Simulation summary

We ran r2SCAN on r2SCAN+rVV10 geometries on a Cl atom (in C3H8ClOSi; bonded to Si) of the adsorbed product of the step O-Si(nPr)Cl2* + H2O → O-Si(nPr)Cl(OH)* + HCl (earlier: Si(nPr)Cl3 binds at O-H and loses Cl as HCl) on α-cristobalite SiO<sub>2</sub> (101) with silanol number α<sub>OH</sub> = 4.9 nm⁻² (single silanols) (coverage 0.61 per nm²) (remark: the product may have lower forms) and found that its ground-state Bader charge of Cl is -0.77 e, its Bader charge of Cl with the core hole (hole charge included) is 0.02 e and its Bader electrons gained by the adsorbate upon core-hole creation (overestimates the charge transfer) is 0.10. When a Cl atom (bonded to Si) of intact adsorbed SiCl4 on hydroxyl-covered monoclinic HfO<sub>2</sub>(-111) with OH densities of 2.3 nm⁻² (terminal) and 2.3 nm⁻² (bridging) (coverage 0.76 per nm²) is calculated with r2SCAN on r2SCAN+rVV10 geometries (remark: at best metastable, as a reacted form is lower), the ground-state Bader charge of Cl is -0.72 e, the Bader charge of Cl with the core hole (hole charge included) is 0.04 e and the Bader electrons gained by the adsorbate upon core-hole creation (overestimates the charge transfer) is 0.14.